First-principles data

| formula | system | theory | remark | result |
|---|---|---|---|---|
| SiOCH model surface of methylated a-SiO₂ (2.8 Si-CH₃/nm², 1.4 OH/nm²) | reaction [C5H7O2]* + MoO2Cl2 → Cl* + [C5H7O2]MoO2Cl* at a full inhibitor layer of acetylacetone (enol) (bound by Hacac + OH* → C5H7O2* + H2O; 0.7 per nm²), cell footprint 1.45 nm², gas pressure set to 10 Pa | transition-state theory on rev-vdW-DF2//r²SCAN+rVV10 | not checked against measurements; from a constrained structure, not a true saddle; one patch of a glass that a learned potential made; the product can fall back, so it assumes a further step that takes 1 s; the slab may have a lower form; with estimated vibrations | log10 of the net rate per site in s⁻¹, ignoring competing reactions (250 °C) -23.6; log10 of the net rate per site in s⁻¹, ignoring competing reactions (400 °C) -21.3; log10 of the net rate per site in s⁻¹, ignoring competing reactions (550 °C) -19.9 |
| amorphous Si3N4 with 4.3 NH2 and 4.3 NH per nm² | reaction [C5H7O2]* + Ti(NMe2)4 → NMe2* + [C5H7O2]Ti(NMe2)3 (Ti(NMe2)4 = tetrakis(dimethylamido)titanium) at a full inhibitor layer of acetylacetone (enol) (bound by Hacac + NH2* → C5H7O2* + NH3; 3.4 per nm²), 1.16 nm² cell, gas at 10 Pa | transition-state theory on rev-vdW-DF2//r²SCAN+rVV10 | not checked against measurements; from a constrained structure, not a true saddle; its edge-sharing tetrahedra may be unusually reactive; one patch of a glass that a learned potential made; the final products' energy is unknown; the slab has a lower form; with estimated vibrations | log10 of the net rate per site in s⁻¹, ignoring competing reactions (150 °C) -61.4; log10 of the net rate per site in s⁻¹, ignoring competing reactions (250 °C) -50.4; log10 of the net rate per site in s⁻¹, ignoring competing reactions (350 °C) -43.0 |